Simulation summary

Q: What does r2SCAN meta-GGA give for Tl3BrCl2 (P-3m1)?
A: The net magnetic moment is 0.00 μB/atom.

Q: What does DFT (PBEsol) give for CHf<sub>4</sub>N<sub>3</sub> (I4/mmm, #139) (wavelength: 800, thickness: 10)?
A: The redness a* is -6, the yellowness b* is 52, the chroma C* is 52, the share of sunlight that a flat surface absorbs is 23 %, the transmittance of daylight through a film 10 nm thick is 70 % and the width of the hyperbolic range of photon energy is 0.00 eV.

Q: What does r2SCAN meta-GGA give for LiPS<sub>2</sub>Tm<sub>2</sub> (P-3m1, #164) (remark: 4f moments left out)?
A: The net magnetic moment is 0.00 μB/atom.

Task: estimate the r2SCAN meta-GGA result for the Cu-Zn compound CuZn<sub>2</sub> (I4<sub>1</sub>/amd, #141) (nonmagnetic calculation).
Answer: formation energy -0.07 eV/atom
Experimentally, CuZn2 (phase not stated) has a formation enthalpy of -10.4 kcal/mol (298 K).

Task: estimate the r2SCAN with independent particles and optB86b-vdW's gap result for SeTe<sub>2</sub> (P3m1, #156).
Answer: electronic permittivity by independent particles 92.01 and spread of the onset of absorption between polarisations 0.01 eV

Q: What does HSE06 hybrid DFT give for the calcium zinc titanium oxide CaZnTi<sub>2</sub>O<sub>6</sub> (P4<sub>2</sub>mc, #105)?
A: The theoretical band gap is 3.62 eV.

Task: estimate the DFT (PBE) result for the lithium nickel nitride Li<sub>5</sub>Ni<sub>3</sub>N<sub>3</sub> (P-62m, #189).
Answer: density 3.27 g/cm³, energy above competing phases -54 meV/atom, cohesive energy 3.84 eV/atom and states at Fermi level 0.33 per eV per atom

Task: estimate the Boltzmann equation in PET-MAD, on a structure that the potential relaxed and DFT didn't result for K2Sb (R-3m) (temperature: 300).
Answer: mean lattice thermal conductivity at 300 K by the Boltzmann equation in a learned potential 0.63 W/(m K), lattice thermal conductivity in its best direction at 300 K by the Boltzmann equation in a learned potential 0.65 W/(m K), lattice thermal conductivity in its worst direction at 300 K by the Boltzmann equation in a learned potential 0.59 W/(m K), ratio of the best direction's lattice thermal conductivity to the worst's at 300 K by the Boltzmann equation in a learned potential 1.10, mean lattice thermal conductivity with one isotope of each element at 300 K by the Boltzmann equation in a learned potential 0.63 W/(m K) and mean width of the phonons, as a share of their frequency, at 300 K by the Boltzmann equation in a learned potential 5.5 %

Q: What does r2SCAN meta-GGA give for the thorium phosphide Th<sub>3</sub>P<sub>4</sub> (I-43d, #220)?
A: The formation energy is -1.63 eV/atom.
Experimentally, it has a formation enthalpy of -1140.2 kJ/mol, or -1.6882 eV/atom (298 K).

Q: What does r2SCAN meta-GGA give for Li2ZnMo2N4 (P31m)?
A: The formation energy is -0.49 eV/atom.

Task: estimate the r2SCAN meta-GGA result for LiBeBr3 (P42/mnm).
Answer: electronic permittivity 2.86

Q: What does r2SCAN meta-GGA give for LaO<sub>6</sub>Ra<sub>2</sub>Sb (Fm-3m, #225)?
A: The net magnetic moment is 0.00 μB/atom.

Q: What does HSE06 hybrid DFT give for the rubidium calcium iodide RbCaI<sub>3</sub> (Cmcm, #63)?
A: The theoretical least direct gap is 4.78 eV.

Task: estimate the r2SCAN+rVV10 result for trigonal CeCs2Cl6 (P-3m1).
Answer: density 3.60 g/cm³, energy above competing phases -86 meV/atom and cohesive energy 3.96 eV/atom

Q: What does DFT (PBEsol) give for the magnesium ruthenium phosphide MgRu<sub>2</sub>P<sub>2</sub> (I4/mmm, #139)?
A: The phonon-limited resistivity at 300 K along the best direction is 22.17 μΩ cm, the ratio of the highest to the lowest resistivity by direction is 1.23, the phonon-limited resistivity at 77 K by Ziman's formula is 3.11 μΩ cm, the rise of the phonon-limited resistivity with temperature at 300 K is 0.39 % per K, the Drude lifetime of the electrons at 300 K is 11.7 fs and the plasma energy in PBEsol is 4.06 eV.

Task: estimate the r2SCAN+rVV10 result for La3B2N4 (Immm).
Answer: spin polarisation of the current, negative for the minority spin 0.0 %, root-mean-square Fermi velocity 5.32 10⁵ m/s, lowest plasma frequency of any direction 1.85 eV, resistivity times mean free path 44.5 10⁻¹⁶ Ω m², resistivity times mean free path, along the best axis 32.6 10⁻¹⁶ Ω m² and resistivity times mean free path, along the worst axis 75.5 10⁻¹⁶ Ω m²

Q: What does r2SCAN, with a core hole give for Li2CuTaO4 (C2/m) (element: O)?
A: The mean O 1s binding energy with a core hole is 529.94 eV and the range of the O 1s binding energies over the sites is 0.18 eV.

Q: What does PBEsol, of the electrons alone, at long wavelengths give for ErSc3O6 (Pcca)?
A: The refractive index is 2.123 and the birefringence is 0.006.

Q: What does HSE06 hybrid DFT give for AsGeNa (R3m, #160)?
A: The theoretical least direct gap is 1.28 eV.

Q: What does anisotropic Eliashberg theory in PBEsol give for La3IrPt2Sn3 (P-62m)?
A: The superconducting temperature by anisotropic Eliashberg theory is 0.0 K.

Task: estimate the PET-OMat, quasi-harmonic to first order (on a structure that the potential relaxed and DFT didn't) result for ErScWO6 (P312).
Answer: mean linear thermal expansion at 300 K by a learned potential 5.9 10⁻⁶/K, mean linear thermal expansion from 300 to 1000 K by a learned potential 7.1 10⁻⁶/K, mean Grüneisen parameter at 300 K by a learned potential 1.01, thermal expansion along a at 300 K by a learned potential 4.3 10⁻⁶/K, thermal expansion along b at 300 K by a learned potential 4.3 10⁻⁶/K and thermal expansion along c at 300 K by a learned potential 9.2 10⁻⁶/K

Task: estimate the r2SCAN meta-GGA result for AgInS<sub>4</sub>Si (I-4, #82).
Answer: net magnetic moment 0.00 μB/atom

Q: What does r2SCAN+rVV10 give for the indium tin bromide InSnBr<sub>3</sub> (R3c, #161)?
A: The formation energy is -0.76 eV/atom.

Q: What does r2SCAN meta-GGA give for SrBi (P63/mmc)?
A: The density is 6.19 g/cm³, the energy above competing phases is -11 meV/atom, the cohesive energy is 3.06 eV/atom and the states at Fermi level is 0.29 per eV per atom.

Task: estimate the r2SCAN meta-GGA result for Tl2CaF4 (I4/mmm) (remark: without LO-TO splitting).
Answer: highest zone-center phonon frequency 374 cm-1

Task: estimate the r2SCAN, with a core hole result for La<sub>2</sub>O<sub>6</sub>S (I-42m, #121) (element: O).
Answer: mean O 1s binding energy with a core hole 528.80 eV and range of the O 1s binding energies over the sites 2.44 eV

Task: estimate the HSE06, of the electrons alone, at long wavelengths result for the lead tungsten oxide PbWO<sub>4</sub> (P2/c, #13).
Answer: birefringence 0.225 and refractive index 2.090
Experiment gives PbWO4 (stolzite, I41/a) a size of the birefringence of 0.08 (at 589 nm) and a refractive index of 2.2 (at 589 nm, natural mineral).

Q: What does Boltzmann equation in PET-MAD, on a structure that the potential relaxed and DFT didn't give for the sodium calcium iodide Na<sub>2</sub>Ca<sub>3</sub>I<sub>8</sub> (R-3m, #166) (temperature: 300)?
A: The mean width of the phonons, as a share of their frequency, at 300 K by the Boltzmann equation in a learned potential is 9.6 %.

Task: estimate the isotropic Eliashberg theory in PBEsol result for the sodium palladium hydride NaPdH<sub>3</sub> (Pm-3m, #221).
Answer: superconducting temperature by isotropic Eliashberg theory 0.0 K

Task: estimate the r2SCAN+rVV10 result for BaSiF6 (R-3).
Answer: formation energy -3.89 eV/atom
When BaSiF6 (R-3m) is measured, the formation enthalpy is -2894 kJ/mol (298 K).

Q: What does r2SCAN meta-GGA give for MgMoB3 (Cmcm)?
A: The volume is 9.6 Å³/atom.

Q: What does r2SCAN+rVV10 give for AsGeTe<sub>2</sub>Zr<sub>2</sub> (P-4m2, #115)?
A: The volume is 23.7 Å³/atom.